First-principles data

| Crystal | System | Functional | Ga Bader charge q (ground state) [e] | Δq_Bader(Ga) relative to the pristine bulk [e] |
|---|---|---|---|---|
| monoclinic Ga2O3 | F_O–Ge_Ga center, charge 0, on the O site with 3 Ga at 1.84 to 1.94 Å and the Ga site with 4 O at 1.84 to 1.87 Å, atom: Ga with 1 F at 1.84 Å and 5 O at 1.87 to 2.21 Å, 1.8 Å from the defect | r²SCAN | 2.00 | 0.00 |